DFT results

| Formula | Space group | Case | Method | Remark | Result |
|---|---|---|---|---|---|
| Hf3TiO8 | C2/m | -0.8% (001) biaxial strain | r2SCAN | - | lowest optical phonon at the zone centre (negative if imaginary) 74.58 cm⁻¹; mean electronic relative permittivity 4.948; long-wavelength refractive index (mean over directions) 2.224 |
| FrRbK2OBr2 | I4mm | - | LDA | doubtful: it includes the strain energy of another functional's geometry | formation energy -1.7 eV/atom |